Crystal & Space group & System & Method & Uniaxial stress, positive in tension [GPa] \\
\hline
HfScIr$_{2}$ & P4$_{2}$/mmc, tetragonal & [100] axis strained uniaxially by +2.4% & HSE06 & 0.034 \\